r²SCAN-D4//PBE0-D3(BJ) predicts that the gas-phase reaction GeCl3(NEt2) → GeCl3(NHEt) + C2H4 (remark: not checked against measurements) has a reaction enthalpy at 298 K of 78.8 kJ/mol.

harmonic transition-state theory on rev-vdW-DF2 gives Ir(CH2CHCHCH2)* dissociation to Ir(CH2CHCCH2)* + H* at the (211) surface of iridium (remark: this method missed its lab check on barriers) a log10 of the forward rate constant in s⁻¹ (200 °C) of 5.8, a log10 of the forward rate constant in s⁻¹ (300 °C) of 7.0, a log10 of the forward rate constant in s⁻¹ (400 °C) of 7.8 and a log10 of the backward rate constant in s⁻¹ (300 °C, per site at unit coverages) of 7.3.

rev-vdW-DF2 gives the reaction Mo((CH3)3CN)(N(CH3)2)* → Mo((CH3)3CN)* + N(CH3)2* on Mo(321) a Mo-N distance in the transition state (breaking bond) of 2.73 Å, a magnitude of the transition state's imaginary frequency (rigid slab) of 153 cm-1, a net Bader charge on the adsorbate in the transition state of -1.17 e and a zero-point correction to the forward barrier of -0.03 eV.

r²SCAN with half a core hole predicts that an O atom (neighbours Ga at 1.87 Å (which has 4 O), Zn at 1.90 Å (3 O), Zn at 1.99 Å (4 O), In at 2.36 Å (5 O); 2.94 Å from the defect) at an O vacancy (charge +2; the missing O was bonded to 1 Ga and 2 Zn; nearest metals Zn at 2.6 Å, Zn at 2.8 Å, Zn at 2.9 Å, Ga at 2.9 Å and Ga at 3.5 Å) in amorphous InGaZnO4 (remark: such values missed their lab check; a learned potential made the glass) has a shift of the onset of the O K-edge absorption (relative to the same atom without the defect) of 0.22 eV and a shift of the centroid of the O K-edge absorption (relative to the same atom without the defect) of 0.01 eV.

scalar-relativistic r²SCAN predicts that an isolated pair of neutral B and Sc atoms (lowest electronic state found, relative to the separate atoms) (remark: not checked against measurements) has an interaction energy (1.4 Å apart) of 1.876 eV, an interaction energy (1.5 Å apart) of 0.529 eV, an interaction energy (1.6 Å apart) of -0.346 eV and an interaction energy (1.8 Å apart) of -1.916 eV.

LDA predicts that zirconium-doped wurtzite AlN (6.25% of the cation sites) with 2.08% compensating cation vacancies ((0001) monodomain film, in-plane biaxial strain -1%, a single quasi-random Al44Zr3N48 configuration) (remark: the same calculation in r2SCAN+rVV10 missed its lab check) has a piezoelectric constant d33,f of a clamped film (along its normal) of 6.50 pm/V.

LAK + Landauer transport predicts that the Ni-on-Ru substitutional defect at a CsCl-type RuAl Σ5 (310)[001] symmetric tilt CSL boundary (areal solute density 3.55 atoms/nm²) (remark: the same calculation in r2SCAN missed its lab check on pure metals' clean boundaries; the solute hardly binds there; the solute's site lies off the boundary plane; may not be converged) has a specific resistance added to the clean boundary's of 0.080 fΩ m², a specific resistance of 2.65 fΩ m², a mean electron reflection probability of 77.5 % and a Landauer conductance per area of 0.2927 ×10¹⁵ S/m².

HSE06 gives a substitutional magnesium impurity at the silicon site neighboring an interstitial fluorine atom in low quartz (SiO2) (charge -2, spin 1/2, about C1 symmetry, nucleus: O with 2 Si at 1.59 to 1.69 Å, 2.34 Å from the atom with the most spin) a principal ¹⁷O hyperfine value (smallest in size) of -1.76 MHz, a principal ¹⁷O hyperfine value (middle in size) of -1.92 MHz, a principal ¹⁷O hyperfine value (largest in size) of -31.3 MHz and a core-polarization part of the isotropic ¹⁷O hyperfine coupling of 7.67 MHz.

r²SCAN gives an O atom (bonded to 1 In and 2 Ga at 1.85 to 2.23 Å) in amorphous In-Ga oxide (In:Ga = 1:2) (defect-free, quenched sample 1) (remark: such values missed their lab check; a learned potential made the glass) a quadrupole coupling C_Q of ¹⁷O of -3.86 MHz and a field-gradient asymmetry η of 0.29.

LAK on r²SCAN geometries gives an O atom (bonded to 4 In; to 3 In without the defect; 3.93 Å from the defect) at an O vacancy holding one H (charge +1; as H on metal; the missing O was bonded to 3 In and 1 Zn; nearest metals In at 2.0 Å, In at 2.2 Å, Zn at 2.2 Å, In at 2.7 Å and In at 3.5 Å) in amorphous multicomponent oxide with In, Ga and Zn cations in a mole ratio of 5:1:3 (remark: such values missed their lab check; a learned potential made the glass) a quadrupole coupling C_Q of ¹⁷O of 3.28 MHz.

ωB97M-V//PBE0-D3(BJ) predicts that the gas-phase reaction GaH2Me → GaHMe + H (remark: not checked against measurements) has a bond dissociation enthalpy at 298 K of 336.8 kJ/mol, a Gibbs energy of reaction at 298 K and 1 bar of 299 kJ/mol, a Gibbs energy of reaction at 500 K and 1 bar of 273 kJ/mol and a Gibbs energy of reaction at 700 K and 1 bar of 245 kJ/mol.

scalar-relativistic MP2 predicts that a neutral Mg atom interacting with a neutral Ge atom in vacuum (most stable electronic state found, E = 0 for the dissociated atoms) (remark: not checked against measurements) has an interaction energy (0.2 Å apart) of 7351.1 eV, an interaction energy (0.25 Å apart) of 4651.4 eV, an interaction energy (0.3 Å apart) of 3044.7 eV, an interaction energy (0.35 Å apart) of 2063.9 eV, an interaction energy (0.4 Å apart) of 1441.1 eV and an interaction energy (0.45 Å apart) of 1036.4 eV.

LDA gives polar orthorhombic (Pca21) ZrO2 with Lu on 12.5% of the cation sites and Ta on 12.5% of the cation sites (no applied stress, random alloy modelled by one Zr24Lu4Ta4O64 SQS, single-domain, axis convention: 1 the longest axis, 3 parallel to P on the fluorite-referenced branch) (remark: not checked against measurements) a piezoelectric constant e33 of -1.72 C/m², a piezoelectric constant e31 of -1.35 C/m², a piezoelectric constant e32 of -1.58 C/m², a piezoelectric constant e15 of -0.20 C/m² and a piezoelectric constant e24 of 0.79 C/m².

rev-vdW-DF2//r²SCAN+rVV10 predicts that the reaction O-H* + HfI4 → O-HfI3* + HI on β-Si3N4(0001) with 6.0 OH and 6.0 NH per nm² (1.50 nm² cell) (remark: r2SCAN+rVV10 missed its lab check on barriers; a lower path may exist; includes a surface proton's move; the slab has a lower form) has an activation barrier (from the adsorbed state) of 1.52 eV.

r²SCAN+rVV10 predicts that Cu(110) slab, initially bare, with F surface coverage of 16.7 atoms per square nanometre (surface unit cell of 0.72 nm²) (remark: a rebuilt layer, which a real surface needn't reach) has a mean Bader charge (added F bonded to 3 Cu, with at least one of those over 0.6 Å above it) of -0.72 e and a mean F-Cu bond length (added F bonded to 3 Cu, with at least one of those over 0.6 Å above it) of 2.027 Å.

PBEsol gives aluminum cluster containing 2 atoms, supported on tungsten(110) (lowest-energy structure found, unreacted with the surface) (remark: the same calculation in r2SCAN+rVV10 missed its lab check) a binding energy per atom against isolated adatoms (positive if bound) of 0.19 eV, an energy to detach one atom as an isolated adatom of 0.37 eV, an energy per atom relative to the bulk metal of -0.61 eV and a binding energy per atom against free atoms (positive if bound) of 4.42 eV.

HSE06 on r²SCAN+rVV10 geometries gives a perovskite SrTiO3/BaTiO3 (001) superlattice (period of 3 + 1 cation planes, relaxed to zero stress) (remark: not checked against measurements) an energy relative to 0.75 perovskite SrTiO3 + 0.25 perovskite BaTiO3 of 14.6 meV per formula unit.

HSE06 predicts that Co on Hf's site in monoclinic HfO2 (space group P21/c) (charge +1, spin 1, about C1 symmetry, nucleus: Hf with 7 O at 2.03 to 2.24 Å, 3.11 Å from the atom with the most spin) (remark: hardly checked against measurements for such a metal; a lower, rearranged state exists; the ground state is unsure; the isotropic part lacks core polarization) has a principal ¹⁷⁷Hf hyperfine value (smallest in size) of 5.45 MHz, a principal ¹⁷⁷Hf hyperfine value (middle in size) of 5.97 MHz and a principal ¹⁷⁷Hf hyperfine value (largest in size) of 7.32 MHz.

r²SCAN+rVV10 + harmonic transition-state theory on rescaled rev-vdW-DF2 geometries and vibrations gives subsurface O migration toward the Si-terminated (112) surface of tetragonal-phase WSi2 (subsurface (up to 2.15 Å deep) → surface, most stable site of each, for the weakest-bound O at 9.7 atoms/nm² (8/cell), others still adsorbed) (remark: not checked against measurements; the layer reconstructs the surface, and other reconstructions may be lower; metastable, as a structure with another adatom moved lies lower) a log10 of the rate constant in s⁻¹ (200 °C) of 10.9, a log10 of the rate constant in s⁻¹ (300 °C) of 11.3 and a log10 of the rate constant in s⁻¹ (400 °C) of 11.5.

HSE06-D3(BJ)//r²SCAN+rVV10 predicts that the reaction Si-H* + SiH3Cl → Si-SiH2Cl* + H2 on silicon (100) surface, 2×1 dimer reconstruction, with one hydrogen atom on each dimer atom (1.18 nm² surface unit cell) (remark: not checked against measurements) has a reaction energy (from the separated reactants to the adsorbed products) of -0.44 eV, a reaction energy (from the separated reactants to the separated products) of -0.37 eV and a desorption energy of the gaseous product of 0.07 eV.

PBE0-D3(BJ)/SMD//B3LYP-D4 predicts that the aqueous cleavage of the Si-O bond of Si(C3H7)(OH)2-OSiH3 (a cluster model of a low-k film or a silane's monolayer) by HF (associative pathway, 3 additional explicit waters, etchant concentration 1 mol/L) (remark: this method missed its lab check) has a Gibbs energy barrier at 25 °C (largest rise from the reactants or any minimum reached first) of 67.2 kJ/mol and a log10 of the Eyring rate per bond in s⁻¹ (25 °C, 1 mol/L of etchant) of 1.0.

r²SCAN with HSE06 band edges gives an interstitial silicon atom in B3 AlP (remark: a lower state may be missing; a charge may not be stable) a zero phonon line (hole capture at charge +1) of 1.41 eV, a relaxation energy (hole capture at charge +1) of 0.76 eV, a mean phonon energy (hole capture at charge +1) of 19 meV, a lower bound on the Huang Rhys factor (hole capture at charge +1) of 39.4, a classical barrier to nonradiative capture (hole capture at charge +1) of 0.14 eV and an emission width at 300 K (hole capture at charge +1) of 0.48 eV.

ωB97X-D3(BJ) predicts that the transition state of the gas-phase reaction HfCpCl3 + Si(NH2)(OSiH3)3 → Hf(NH2)Cl3 + Si(OSiH3)3(cyclo[CHCHCHCHCH]) (singlet path; second reactant: a molecular model of an amino group on oxide; surface modeled: silicon oxynitride) (remark: another of the model's groups binds in the highest saddle, which may lie too low) has a Si-C distance (forming bond) of 2.56 Å and a Si-C Mayer bond order (forming bond) of 0.27.

scalar-relativistic r²SCAN predicts that a neutral H atom interacting with a neutral Al atom in vacuum (lowest unrestricted SCF solution located) has an expectation value of S² (0.25 Å apart) of 2.01, an expectation value of S² (0.3 Å apart) of 2.01, an expectation value of S² (0.35 Å apart) of 2.01, an expectation value of S² (0.4 Å apart) of 2.01, an expectation value of S² (0.45 Å apart) of 2.01 and an expectation value of S² (0.5 Å apart) of 2.01.